Calculated properties

A pair made of an O vacancy defect and Sr replacing Hf in ferroelectric orthorhombic hafnium oxide (energetically preferred configuration in each charge state) was studied in HSE06 (remark: not checked against measurements), where its algebraically smallest eigenvalue of P_ij, the elastic dipole tensor, in the -2 charge state with E_F at the valence-band edge (positive if the crystal expands) equals 10.2 eV, its P_2 (principal elastic dipole components ordered P_1 ≤ P_2 ≤ P_3, positive = expansive), q = -2, E_F = E_VBM equals 16.1 eV and its maximum eigenvalue of the elastic dipole tensor P_ij for q = -2 and E_F = E_VBM (positive = expansive) equals 20.2 eV.